Calculated properties

Ag2 Cu1 Ta1 Te4 (space group P-42m, no. 111) by r2SCAN+rVV10 → r.m.s. amplitude of thermal vibration of Ag along the c-axis at T = 298 K 0.158 Å, u_rms of Ag perpendicular to c at 298 K 0.146 Å, r.m.s. amplitude of thermal vibration of Cu along the c-axis at T = 298 K 0.115 Å, u_rms of Cu perpendicular to c at 298 K 0.144 Å, r.m.s. amplitude of thermal vibration of Ta along the c-axis at T = 298 K 0.099 Å, u_rms of Ta perpendicular to c at 298 K 0.103 Å